HSE12 gives NaSr2Pb2B3N6 (space group Fmmm) an average electron effective mass of 0.44 mₑ.